Formula & Symmetry & Case & Functional & Near-Fermi-level density of states (DOS, window half-width ≈ 0.4 eV) [states/eV per atom] \\
\hline
Mg2Pt9Sb & P4/mmm & - & r²SCAN+SOC & 0.587 \\
Hf$_2$RuSi$_2$ & C2/m & ruthenium-site cobalt, substituted fraction x = 1/6 & HSE06 hybrid DFT & 0.345 \\